At the HSE06 hybrid DFT level, a zirconium interstitial in monoclinic hafnium oxide (at the lowest point of the migration energy curve) (remark: a rival form or path lies close; not checked against measurements) shows a lowest principal value of the elastic dipole (positive if it expands the crystal) (charge +4, Fermi level at the valence band top) of 17.4 eV, a middle principal value of the elastic dipole (positive if it expands the crystal) (charge +4, Fermi level at the valence band top) of 33.7 eV and a highest principal value of the elastic dipole (positive if it expands the crystal) (charge +4, Fermi level at the valence band top) of 34.7 eV.